Calculated properties

* aluminum (111) (clean starting surface, added oxygen coverage 3.6 nm⁻²), recoil ejection of AlO from the surface, collective kick of the AlO unit (shared ligands in) along the surface normal, outward, 6 Al–Al, 1 Al–O and 2 O–Al bonds to the surface, Al at −0.61 Å relative to the highest atom, 0.83 nm² cell, 0 K, one 12.33 eV trajectory: r2SCAN molecular dynamics E_kin,⊥(AlO) at t = 63.91 fs 3.25 eV, E_kin,⊥(AlO) at t = 77.68 fs 2.45 eV, E_kin,⊥(AlO) at t = 93.59 fs 1.84 eV, E_kin,⊥(AlO) at t = 112.84 fs 1.47 eV, E_kin,⊥(AlO) at t = 133.06 fs 1.31 eV, E_kin,⊥(AlO) at t = 152.97 fs 1.19 eV